Computed values

Within r2SCAN+rVV10, Ba₂GaSe₅Sn (Cmc2₁) is found to have a ΔHf of -1.41 eV per atom.
Within r2SCAN+rVV10, GeInLaSe₄ (P2₁) is found to have an elastic stiffness constant C44 of 12.8 GPa, an elastic stiffness constant C55 of 17.1 GPa, an elastic stiffness constant C66 of 12.7 GPa, an elastic stiffness constant C15 of -11.3 GPa, an elastic stiffness constant C25 of 1.8 GPa and an elastic stiffness constant C35 of 3.5 GPa.
Ra2FePaO6 (Fm-3m) was studied in r2SCAN+U, where its ΔHf equals -3.10 eV per atom.
Within r2SCAN, CrZn₃ (I4/mmm) is found to have a theoretical bandgap energy of 0.00 eV.
C₅H₁₂MnN₂O₉ (P1̄) was studied in r2SCAN+U+rVV10, where its elastic stiffness constant C45 equals 0.0 GPa, its elastic stiffness constant C46 equals -2.3 GPa and its elastic stiffness constant C56 equals -3.2 GPa.
Mn₄Na₃Te₆ (C2/m) was studied in r2SCAN+rVV10, where its manganese 3d density of states at the Fermi energy per eV per manganese atom equals 0.17, its tellurium 5s density of states at the Fermi energy per eV per tellurium atom equals 0.003 and its tellurium 5p density of states at the Fermi energy per eV per tellurium atom equals 0.47.
In₂LaNiRh (P4/nmm) was studied in r2SCAN, where its mean net atomic charge of La from Bader analysis equals 1.57 e, its mean net atomic charge of Ni from Bader analysis equals -0.72 e, its mean net atomic charge of Rh from Bader analysis equals -0.91 e and its mean net atomic charge of In from Bader analysis equals 0.03 e.
Cr₂Si₆W (C222) was studied in HSE06, where its theoretical minimum vertical gap between the valence and conduction bands equals 1.35 eV, its theoretical band gap including spin-orbit coupling equals 1.13 eV and its theoretical lowest direct bandgap including spin-orbit interaction equals 1.34 eV.
NiSn₂Sr (R3̄m) was studied in r2SCAN, where its plasma frequency ωp equals 4.43 eV, its vF,rms equals 7.39 ×10⁵ m/s, its electrical resistivity times electron MFP equals 18.8 ×10⁻¹⁶ Ω m², its lowest free-carrier plasma energy equals 3.38 eV, its plasma frequency along the direction where it is highest equals 4.87 eV and its product of bulk resistivity and mean free path (ρ0λ) along the optimal axis equals 15.8 ×10⁻¹⁶ Ω m².
Pd₉ScZn₂ (P4/mmm) was studied in r2SCAN, where its reflectivity (450 nm) equals 65 %, its reflectivity (550 nm) equals 62 %, its reflectivity (633 nm) equals 52 % and its reflectivity (650 nm) equals 52 %.
Within r2SCAN+U+rVV10, Cl₆TlV₂ (C2/m) is found to have a thallium 6s occupation number per atom of 2.0, a centre of gravity of the occupied Tl 6s states with respect to the Fermi energy of -4.24 eV, a thallium 6p occupation number per atom of 0.7, a vanadium 3d occupation number per atom of 3.5, a centre of gravity of the occupied V 3d states with respect to the Fermi energy of -1.95 eV and a chlorine 3p occupation number per atom of 5.5.
Sm5Pt2O12 (C2/m) was studied in HSE06 (remark: 4f levels left out), where its theoretical bandgap energy equals 0.00 eV.